Task: estimate the r²SCAN result for InPd$_{2}$RhSc$_{4}$ (space group R$\bar{3}$m, #166).
Answer: formation enthalpy -0.83 eV per atom

Q: What does r2SCAN+rVV10 give for PaTe$_{4}$Tl$_{5}$ (space group C2/m, #12)?
A: The formation enthalpy is -0.50 eV per atom.

Q: What does r²SCAN give for Cu$_{2}$GdO$_{2}$Se$_{2}$Y (space group P4mm, #99)?
A: The formation enthalpy is -2.17 eV per atom.

Task: estimate the r²SCAN result for YAuIn (space group P63/mmc).
Answer: formation enthalpy -0.79 eV per atom

Q: What does r2SCAN+U give for CaCoLa$_{2}$O$_{6}$ (space group P$\bar{1}$, #2)?
A: The formation enthalpy is -2.86 eV per atom.

Q: What does r2SCAN+rVV10 give for Cs$_{2}$HfS$_{6}$U (space group R$\bar{3}$m, #166)?
A: The formation enthalpy is -1.62 eV per atom.

Q: What does r2SCAN+rVV10 give for C$_{13}$H$_{15}$F$_{3}$N$_{2}$OS (space group P2$_{1}$, #4)?
A: The formation enthalpy is -0.27 eV per atom.

Q: What does r2SCAN+rVV10 give for C$_{19}$H$_{17}$BrO$_{2}$ (space group P2$_{1}$, #4)?
A: The formation enthalpy is -0.11 eV per atom.

Q: What does r2SCAN+U give for F$_{2}$FeLi$_{3}$O$_{8}$P$_{2}$V (space group P$\bar{1}$, #2)?
A: The formation enthalpy is -2.61 eV per atom.

Q: What does r²SCAN give for Ba$_{7}$Br$_{2}$H$_{12}$ (space group P$\bar{6}$, #174)?
A: The formation enthalpy is -0.94 eV per atom.

Task: estimate the r2SCAN+rVV10 result for As$_{2}$BK$_{2}$Na (space group C2/m, #12).
Answer: formation enthalpy -0.47 eV per atom

Q: What does r2SCAN+rVV10 give for BS$_{2}$SeTl$_{3}$ (space group P2$_{1}$/m, #11)?
A: The formation enthalpy is -0.47 eV per atom.

Q: What does r²SCAN give for AgCo$_{5}$Y$_{12}$ (space group Immm, #71)?
A: The formation enthalpy is -0.09 eV per atom.

Q: What does r2SCAN+rVV10 give for Na5AtBr4 (space group C2/m)?
A: The formation enthalpy is -1.68 eV per atom.

Task: estimate the r2SCAN+U+rVV10 result for Cl$_{8}$Rb$_{6}$V (space group Fm$\bar{3}$m, #225).
Answer: formation enthalpy -2.08 eV per atom

Task: estimate the r2SCAN+rVV10 result for AlC3NS2Cl5 (space group P-1).
Answer: formation enthalpy -0.62 eV per atom

Q: What does r2SCAN+rVV10 give for BiK$_{3}$La$_{2}$Te$_{6}$ (space group C2/m, #12)?
A: The formation enthalpy is -1.40 eV per atom.

Task: estimate the r²SCAN result for ScYZn$_{4}$ (space group F$\bar{4}$3m, #216).
Answer: formation enthalpy -0.38 eV per atom

Q: What does r²SCAN give for Ga$_{2}$InMg (space group P4/mmm, #123)?
A: The formation enthalpy is -0.02 eV per atom.

Q: What does r²SCAN give for La4Ni2Pd5 (space group P2/m)?
A: The formation enthalpy is -0.68 eV per atom.

Q: What does r²SCAN give for CuNi$_{2}$Pd$_{8}$ (space group C2/m, #12)?
A: The formation enthalpy is -0.02 eV per atom.

Q: What does r2SCAN+rVV10 give for Na5PaTe5 (space group C2/m)?
A: The formation enthalpy is -1.07 eV per atom.

Task: estimate the r²SCAN result for Sr3Pt7Zn2 (space group R-3m).
Answer: formation enthalpy -0.88 eV per atom

Task: estimate the r²SCAN result for AgCu$_{3}$La$_{2}$ (space group Fmmm, #69).
Answer: formation enthalpy -0.20 eV per atom